Computed values

a Si vacancy near the interface of Al2O3 on Si(001), 1.8 Å into the Si from interface 2, the lower (001) face of Si against Al2O3, at a site bonded to 4 Si / HSE06 (remark: one site in one model; this method missed its lab check) / isotropic 29Si hyperfine parameter at the most spin-polarized atom in charge state +1: -248.7 MHz
a Si vacancy near the interface of SiO2 on Si(111), 3.8 Å into the Si from interface 2, at a site bonded to 4 Si / HSE06 (remark: one site in one model; this method missed its lab check) / isotropic 29Si hyperfine parameter at the most spin-polarized atom in charge state -1: -361.5 MHz